Within r2SCAN+rVV10, a free-standing (111) film of 5 cation layers cut from non-polar orthorhombic (Pbcn) Hf0.5Zr0.5O2 (indexed on a 4.9 × 5.7 × 5.2 Å cell, Hf and Zr in alternate planes, with 4 H2O taken up on each face per 48 Å² cell) (remark: not checked against measurements; some molecules are loosely bound and turn easily; sensitive to the arrangement of H) is found to have an average M–O_2c bond length at the lower-vacuum-level surface of 1.99 Å, an average net charge from Bader partitioning for oxygen bonded to 2 cations at the surface with the lower vacuum energy level of -1.28 e, an average M–O_3c bond length at the lower-vacuum-level surface of 2.10 Å, an average net charge from Bader partitioning for oxygen bonded to 3 cations at the surface with the lower vacuum energy level of -1.34 e, an avg. bond length of OH bound to 1 cation (lower-E_vac face) of 2.07 Å and a mean q_Bader of OH bound to 1 cation (face with lower E_vac) of -0.69 e.

Within r2SCAN+rVV10, an m-HfO2 (010) slab in vacuum (P21/c, 4 cation layers) (no adsorbates) (remark: not checked against measurements; it may have no barrier to the lower form; only metastable) is found to have an average metal–oxygen bond distance for surface O bonded to 2 cations of 2.00 Å, a mean net Bader charge of surface O coordinated to 2 metal atoms of -1.26 e, an average metal–oxygen bond distance for surface O bonded to 3 cations of 2.13 Å, a mean net Bader charge of surface O coordinated to 3 metal atoms of -1.31 e, an average metal–oxygen bond distance for surface O bonded to 4 cations of 2.22 Å and a mean net Bader charge of surface O coordinated to 4 metal atoms of -1.35 e.

an unsupported 6-cation-layer (100) slab cleaved from ferroelectric o-ZrO2 (Pca21) (c as the polar axis, biaxial strain of -3%, no adsorbates) was studied in r2SCAN+rVV10 (remark: not checked against measurements), where its average metal–oxygen bond distance for surface O bonded to 2 cations equals 2.00 Å, its mean net Bader charge of surface O coordinated to 2 metal atoms equals -1.27 e, its average metal–oxygen bond distance for surface O bonded to 3 cations equals 2.06 Å, its mean net Bader charge of surface O coordinated to 3 metal atoms equals -1.30 e, its average metal–oxygen bond distance for surface O bonded to 4 cations equals 2.21 Å and its mean net Bader charge of surface O coordinated to 4 metal atoms equals -1.34 e.